Simulation summary

Crystal	Case	Functional	Remark	Bader charge of the attacked Ca [e]	Bader charge of the leaving O [e]
amorphous CaMgSi2O6	reaction Ca-O + NH3 → Ca-NH2 + H-O of one molecule with one Ca-O bond, at one 2.44 Å bond picked as typical, with the attacked Ca bonded to 5 O, and the leaving O to 1 Si, 1 Mg and 2 Ca at angles of 90°, 95° and 123° to the bond, before the molecule comes	r²SCAN+rVV10	a learned potential made the glass	1.65	-1.62